Computed values

## freestanding (0001)-oriented film of wurtzite ZnO (P63mc, 4 cation layers thick), 2×2 cell, with 1 × (O²⁻ added on the positive face and O²⁻ taken off on the negative face) per 36 Å² cell
HSE06 on r²SCAN+rVV10 geometries results
remark: not checked against measurements
surface energy (mean of both faces): 1.48 J/m²
energy relative to the bulk wurtzite (P63mc) phase: 416.3 meV per cation
vacuum level at the polarization's positive face minus that at its negative face: 0.05 eV

## [Ni(C$_{2}$H$_{7}$NO)(H$_{2}$O)$_{4}$]²⁺ complex in water, octahedral, triplet, ligand bound by 1 alcohol OH and 1 amine N, protonated at coordinated alcohol O; ligand, in any protonation state: ethanolamine
B3LYP-D4/C-PCM with 12 explicit outer waters results
mean bond length from Ni to the ligand's amine N: 2.075 Å
mean bond length from Ni to the ligand's alcohol OH: 2.143 Å
mean bond length from Ni to water: 2.115 Å
number of hydrogen bonds donated to the outer waters: 9
number of hydrogen bonds accepted from the outer waters: 4

## (110) face of GaAs whose topmost Ga atoms each carry one OH and whose topmost As atoms each carry one H, band of the O-H stretch of OH bonded to Ga (6 modes per cell), cell covering 1.4 square nanometres
r²SCAN+rVV10 results
remark: not checked against measurements
infrared intensity (per cell, field normal to the surface): 60 km/mol

## amorphous SiO2 with 4.1 OH per nm², reaction O-H* + Hf(OiPr)4 → O-Hf(OiPr)3* + iPrOH (Hf(OiPr)4 = tetraisopropoxohafnium) at a full inhibitor layer of acetic acid (bound by AcOH + OH* → C2H3O2* + H2O; 3.4 per nm²), 1.45 nm² cell, gas at 10 Pa
transition-state theory on HSE06-D3(BJ)//r²SCAN+rVV10 results
remark: not checked against measurements; from a constrained structure, not a true saddle; one patch of a glass that a learned potential made; the separated products may be too high; the slab has a lower form; the true top may be higher; with estimated vibrations
log10 of the net rate per site in s⁻¹, ignoring competing reactions (150 °C): 1.6
log10 of the net rate per site in s⁻¹, ignoring competing reactions (250 °C): 0.3
log10 of the net rate per site in s⁻¹, ignoring competing reactions (350 °C): -0.6

## Dy2O3 (space group Ia-3), Sb on Dy's site, on the 8a site with 6 O neighbours at a mean 2.28 Å
HSE06 results
remark: the host's gap may be too narrow; 4f levels left out
transition level above valence band (+2/0): 3.25 eV
transition level below conduction band (+2/0): 2.23 eV
transition level above valence band (0/-2): 4.69 eV
transition level below conduction band (0/-2): 0.79 eV

## amorphous oxide with a metal composition of In:Ga:Zn = 2:2:1, Zn atom (neighbours O at 1.93, 1.96, 1.99 and 2.08 Å; nearest metal Ga at 2.87 Å; 2.43 Å from the defect) at interstitial H (charge +1; as a hydroxyl; nearest metals Zn at 2.4 Å, In at 2.6 Å, In at 2.7 Å, Zn at 2.8 Å and Ga at 2.9 Å)
LAK ΔSCF on r²SCAN geometries results
remark: not checked against measurements; a learned potential made the glass; without the cell's charged background, about 0.2 eV higher per unit of positive charge
core-level Zn 2p binding-energy shift (relative to its element's mean in the defect-free film): 0.24 eV

## Al$_{3}$Nb (space group I4/mmm), random vacancies on the Nb sublattice, D0_22 phase, defects on 48% of Nb sites, or 12.0 per 100 total sites
r²SCAN on PBEsol geometries results
remark: a cell changed shape, which a film might not allow
density of states at the Fermi level: 0.34 states/(eV atom)

## missing O atom near the interface of amorphous La$_{2}$O$_{3}$ with amorphous SiO$_{2}$, 1.8 Å into the amorphous La2O3 from interface 1, total charge +2, reaction: H in the O vacancy + H on a nearby anion → the vacancy + H2
r²SCAN + transition-state theory with a kT/h prefactor results
remark: one path at one site in one model; not checked against measurements
log10 of the zero-point-corrected forward rate per second (at 125 °C): 7.2
log10 of the zero-point-corrected forward rate per second (at 400 °C): 9.7

## Sn(NMe2)4 adsorbed on bare Ge(100), with buckled dimers (p(2×2)), molecular adsorption, coverage 0.78 nm⁻²
r²SCAN+rVV10 results
remark: at best metastable, as a reacted form is lower in r2SCAN+rVV10
net Bader charge on the adsorbate: 0.00 e
vacuum level shift on adsorption: -1.36 eV

## H_i defect in amorphous In-Ga oxide, cation ratio In:Ga = 1:5, site-averaged
HSE06 (relaxed in HSE06) results
remark: a learned potential made the glass; not checked against measurements; some of its traps are shallow in r2SCAN, and may ionise in a larger cell
energy as a hydroxyl beside two trapped electrons less that as a hydride (charge -1): -0.30 eV

## first transition state in the aqueous cleavage of the Si-As bond of Si(OH)3-AsH2 (a cluster model of arsenic-doped silicon) by water, 3 further explicit waters, in pure water, associative path; at this point: Si-O forms
B3LYP-D4/C-PCM results
Si-As distance (bond to the leaving group): 2.374 Å
magnitude of the imaginary frequency: 125 cm-1
Si-O distance (forming bond): 2.325 Å
angle between the forming bond and the bond to the leaving group: 79 degrees

## the gas-phase dissociative ionization e⁻ + AlMe3(OMe2) → AlMe2(OMe2)⁺ + CH3 + 2 e⁻
r²SCAN-D4//ωB97X-D3(BJ) results
remark: not checked against measurements
thermochemical threshold energy at 0 K: 8.18 eV

## Mo$_{3}$Si (space group Pm$\bar{3}$n), free-standing (100) slab, 0.43 nm thick,, 3 atomic layers thick, with two Mo/Si-terminated surfaces
RPBE on rescaled r²SCAN geometries results
remark: not checked against measurements
excess energy over the bulk crystal (0 K, surplus atoms referred to diamond Si): 1.008 eV/atom
excess energy per nominal surface area (0 K, surplus atoms referred to diamond Si): 2.33 J/m²

## Cl adatom on β-Si$_{3}$N$_{4}$(0001) bearing 6.0 OH and 6.0 NH groups per nm², adsorbate surface density 0.67 × 10¹⁸ m⁻²
RPBE-D3//r²SCAN+rVV10 results
remark: not checked against measurements; a self-trapped state could be lower; the gap nearly closes, so it's sensitive to the cell and method; the surface is metastable, as it has a lower form
adsorption energy (negative if bound): -1.15 eV
adsorption energy (against half a free Cl2 molecule): 0.14 eV

## mono-H-terminated Si(100)-(2×1) (one H bonded to each dimer atom), etch step (*Si)2(*SiH)GeF + HF(g) → (*Si)2GeF2 + *SiH2 (HF breaking the Ge-Si dimer bond; Ge in place of the reacting Si atom), simulation cell with a 1.18 nm² cross-section parallel to the surface
RPBE//r²SCAN+rVV10 results
remark: not checked against measurements
adsorption energy before reaction (negative if bound): -0.17 eV
reaction energy (from the separated reactants to the product): -0.18 eV

## Hf$_{0.5}$Zr$_{0.5}$O$_{2}$ in the polar orthorhombic Pca2_1 structure with Al replacing 6.25% of the cations and O vacancies on 1.56% (compensating) and 3.12% (uncompensated) of the O sites, unstressed, disorder represented by a single Hf$_{15}$Zr$_{15}$Al$_{2}$O$_{61}$ quasirandom cell
HSE06 results
remark: not checked against measurements; uncertain, as one strain is very soft
Hill bulk modulus: 191 GPa
Hill shear modulus: 89 GPa

## aqueous SiF$_{3}$-OSi(OH)F$_{2}$ + HF + H$_{3}$O⁺ reaction (Si–O cleavage, SiO$_{2}$ cluster model), 1 M pre-complexed etchant, +3 explicit H2O, associative route
r²SCAN-D4/SMD//B3LYP-D4 results
remark: this method missed its lab check
Gibbs energy barrier at 25 °C (largest rise from the reactants or any minimum reached first): 37.1 kJ/mol
log10 of the Eyring rate per bond in s⁻¹ (25 °C, 1 mol/L of preassociated etchant): 6.3

## a-InGaZnO$_{4}$, O atom (neighbours Ga at 1.81 Å (which has 3 O), Zn at 2.06 Å (4 O), In at 2.19 Å (5 O); 2.81 Å from the defect) at an O vacancy (charge +1; the missing O was bonded to 1 In, 1 Ga and 2 Zn; nearest metals Ga at 1.8 Å, Zn at 2.1 Å, Zn at 2.1 Å, In at 2.7 Å and In at 3.2 Å)
r²SCAN results
remark: a learned potential made the glass; this form is never the stable one in HSE06
net s spin on the atom (in its PAW sphere): 0.006 electrons
net p spin on the atom (in its PAW sphere): 0.080 electrons

## W (110), bare, reaction SiMe3(NMe2) → C5H14NSi* + H* (by C-H scission; SiMe3(NMe2) = (dimethylamino)trimethylsilane), cell footprint 1.13 nm²
rev-vdW-DF2//r²SCAN+rVV10 results
remark: r2SCAN+rVV10 missed its lab check on barriers
activation barrier (from the adsorbed state): 0.34 eV
transition-state energy (relative to the separated reactants): -0.77 eV

## H⁺ dissociation from aqueous [CoF$_{4}$(H$_{2}$O)$_{2}$]⁻ to form [CoF$_{4}$(OH)(H$_{2}$O)]²⁻
r²SCAN-D4/SMD//B3LYP-D4 with 12 explicit outer waters results
remark: the same calculation in ωB97M-V/SMD missed its lab check; the method's mean absolute error on like measurements is 2.6 log units
pKa at 25 °C: 6.2

## Al$_{2}$O$_{3}$-on-GaN heterostructure with (0001) substrate orientation, Al atom (bonded to 3 O at 1.68 to 1.73 Å; 2.0 Å from the defect's centre; 4.6 Å into the amorphous Al2O3 from the interface at the Ga face (0001) of GaN) at an O vacancy (charge +2; 4.8 Å into the amorphous Al2O3 from the interface at the Ga face (0001) of GaN) in a stack
HSE06 results
remark: one small model of the interface; the glass has partly ordered; includes a wider rearrangement of the stack
intrinsic-atomic-orbital (IAO) charge of Al (ground state): 1.46 e

## zircon-type O$_{4}$SiZr, substitutional Nb on the Si site, at the chemical-potential limit giving the lowest formation energy, Δμ(Nb) = -1.35 eV, Δμ(Si) = -2.27 eV (elemental references)
r²SCAN with HSE06 band edges results
remark: not converged with the cell's size; not checked against measurements
formation energy with Fermi level at valence band top (charge +1): -2.15 eV
formation energy with Fermi level at valence band top (charge 0): 2.67 eV
formation energy with Fermi level at valence band top (charge -1): 8.29 eV
formation energy with Fermi level in mid gap: 1.08 eV

## gas-phase reaction SiH2F2 → SiF2 + H2
optB88-vdW//PBE0-D3(BJ) results
remark: not checked against measurements
reaction enthalpy at 298 K: 121.1 kJ/mol

## gaseous Si(NH2)(OMe)3, name: aminotrimethoxysilane
binary-encounter-Bethe (BEB) theory on Hartree-Fock orbitals with an ωB97M-V threshold results
remark: not checked against measurements
peak total electron-impact ionization cross section: 17.4 Å²
electron energy at the peak of the ionization cross section: 86 eV